Computed values

compound	space group	system	functional	theoretical minimum direct band gap [eV]
PbSb2O6-type CaSb2O6	P-31m	(11-20) surface, 7.9 Å film	DFT (r2SCAN)	2.178